First-principles data

Within DD-RSH-CAM, BeSiO₃ in Aem2, #39 is found to have a calculated energy by which the lowest direct gap exceeds the band gap with the DD-RSH-CAM functional of 0.18 eV.

Within DD-RSH-CAM with spin-orbit coupling, KSrP in P4/nmm, #129 is found to have a calculated energy by which the lowest direct gap exceeds the band gap with the DD-RSH-CAM functional of 0.15 eV.

K₂TaSbO₆ in Fm3̄m, #225 was studied in DD-RSH-CAM with spin-orbit coupling, where its calculated energy by which the lowest direct gap exceeds the band gap with the DD-RSH-CAM functional equals 0.04 eV.

Within DD-RSH-CAM with spin-orbit coupling, LiSrCuSiS4 in Pc is found to have a calculated energy by which the lowest direct gap exceeds the band gap with the DD-RSH-CAM functional of 0.10 eV.

Within DD-RSH-CAM with spin-orbit coupling, Rb₂TeO₃ in P3̄, #147 is found to have a calculated energy by which the lowest direct gap exceeds the band gap with the DD-RSH-CAM functional of 0.16 eV.

Within DD-RSH-CAM with spin-orbit coupling, BaMg2WN4 in P3121 is found to have a calculated energy by which the lowest direct gap exceeds the band gap with the DD-RSH-CAM functional of 0.17 eV.

Within DD-RSH-CAM with spin-orbit coupling, HfOBr2 in Immm is found to have a calculated energy by which the lowest direct gap exceeds the band gap with the DD-RSH-CAM functional of 0.15 eV.

α-SeO₂ was studied in DD-RSH-CAM with spin-orbit coupling, where its calculated energy by which the lowest direct gap exceeds the band gap with the DD-RSH-CAM functional equals 0.25 eV.

Within DD-RSH-CAM with spin-orbit coupling, RbNbO₃ in R3m, #160 is found to have a calculated energy by which the lowest direct gap exceeds the band gap with the DD-RSH-CAM functional of 0.83 eV.

Within DD-RSH-CAM with spin-orbit coupling, wurtzite-derived Zn₃MoN₄ is found to have a calculated energy by which the lowest direct gap exceeds the band gap with the DD-RSH-CAM functional of 0.24 eV.

CuNbO₃ in R3c, #161 was studied in DD-RSH-CAM with spin-orbit coupling, where its calculated energy by which the lowest direct gap exceeds the band gap with the DD-RSH-CAM functional equals 0.02 eV.

Within DD-RSH-CAM with spin-orbit coupling, BiAsO₃ in P1̄, #2 is found to have a calculated energy by which the lowest direct gap exceeds the band gap with the DD-RSH-CAM functional of 0.40 eV.

Al₂O₃ in Cmc2₁, #36 was studied in DD-RSH-CAM, where its calculated energy by which the lowest direct gap exceeds the band gap with the DD-RSH-CAM functional equals 0.00 eV.

Within DD-RSH-CAM, Be₂AlF₇ in C2, #5 is found to have a calculated energy by which the lowest direct gap exceeds the band gap with the DD-RSH-CAM functional of 0.03 eV.

Mg₅Ga₆O₁₄ in P1̄, #2 was studied in DD-RSH-CAM with spin-orbit coupling, where its calculated energy by which the lowest direct gap exceeds the band gap with the DD-RSH-CAM functional equals 0.01 eV.

LiAl₃P₂S₂ in P4̄m2, #115 was studied in DD-RSH-CAM, where its calculated energy by which the lowest direct gap exceeds the band gap with the DD-RSH-CAM functional equals 0.00 eV.

Na₂BeSe₂ in Ibam, #72 was studied in DD-RSH-CAM with spin-orbit coupling, where its calculated energy by which the lowest direct gap exceeds the band gap with the DD-RSH-CAM functional equals 0.00 eV.

Within DD-RSH-CAM with spin-orbit coupling, HgBe₄I₁₀ in C2/m, #12 is found to have a calculated energy by which the lowest direct gap exceeds the band gap with the DD-RSH-CAM functional of 0.31 eV.

LiAl₃GeSb₂ in Imm2, #44 was studied in DD-RSH-CAM with spin-orbit coupling, where its calculated energy by which the lowest direct gap exceeds the band gap with the DD-RSH-CAM functional equals 0.55 eV.

MgCd₂GeTe₂Se₂ in P3m1, #156 was studied in DD-RSH-CAM with spin-orbit coupling, where its calculated energy by which the lowest direct gap exceeds the band gap with the DD-RSH-CAM functional equals 0.46 eV.

SrZn₂P₂ in P3̄m1, #164 was studied in DD-RSH-CAM with spin-orbit coupling, where its calculated energy by which the lowest direct gap exceeds the band gap with the DD-RSH-CAM functional equals 0.48 eV.

Within DD-RSH-CAM with spin-orbit coupling, Cu₂In₂Se₃S in C2, #5 is found to have a calculated energy by which the lowest direct gap exceeds the band gap with the DD-RSH-CAM functional of 0.00 eV.

Within DD-RSH-CAM with spin-orbit coupling, 1T'''-MoS₂ in P31m, #157 is found to have a calculated energy by which the lowest direct gap exceeds the band gap with the DD-RSH-CAM functional of 0.03 eV.

Within DD-RSH-CAM, ordered Sc₀.₅Al₀.₅N in Pna2₁, #33 is found to have a calculated energy by which the lowest direct gap exceeds the band gap with the DD-RSH-CAM functional of 0.02 eV.